With r²SCAN, we obtain for an O atom (bonded to 3 In and 1 Zn; 2.96 Å from the defect) at an O vacancy holding one H (charge +1; as H on metal; the missing O was bonded to 1 In and 3 Zn; nearest metals Zn at 1.9 Å, Zn at 2.3 Å, In at 2.6 Å, Zn at 2.9 Å and Ga at 3.2 Å) in amorphous InGaZnO4 (cooled at 270 K/ps) (remark: not checked against measurements; a learned potential made the glass; includes a lasting rearrangement of the glass; without the cell's charged background, about 0.2 eV higher per unit of positive charge; with the core hole its sign may differ) an initial-state O 1s binding-energy shift (relative to its element's mean in the defect-free film) of -0.11 eV and an initial-state O 1s binding-energy shift (relative to the same atom without the defect) of 0.06 eV.